DFT results

a Ga vacancy with added H near the interface of amorphous HfO2 on amorphous InGaZnO4, 1.0 Å into the amorphous InGaZnO4 from interface 1 | HISS (remark: one site in one model; a metastable level in HSE06; the defect moves or rebonds away from this site; includes a wider rearrangement of the stack; the same calculation in HSE06 missed its lab check) | transition level above valence band of amorphous InGaZnO4 (-1/-2) 1.78 eV
an O vacancy with added S near the interface of amorphous SiO2 on amorphous InGaZnO4, 0.7 Å into the amorphous InGaZnO4 from interface 2 | HSE06 (remark: one site in one model; one charge is only metastable; the glass itself may hold the carrier; this method missed its lab check) | transition level above valence band of amorphous InGaZnO4 (+2/+1) 2.64 eV
a Ga vacancy with added 2 H near the interface of amorphous Al2O3 on amorphous InGaZnO4, 2.2 Å into the amorphous InGaZnO4 from interface 1 | r²SCAN (remark: one site in one model; one charge is only metastable; the glass itself may hold the carrier; includes a wider rearrangement of the stack; the same calculation in HSE06 missed its lab check) | transition level above valence band of amorphous InGaZnO4 (+2/+1) -0.32 eV